Computed values

r2SCAN meta-GGA gives a Zn atom (bonded to 4 O at 1.86 to 2.34 Å) in InGaZnO₄ quenched into the amorphous state at 270 K ps⁻¹ (defect-free, quenched sample 8) (remark: such values missed their lab check; a learned potential made the glass) a ⁶⁷Zn NMR quadrupolar coupling parameter C_Q of 43.1 MHz and a η_Q of 0.42.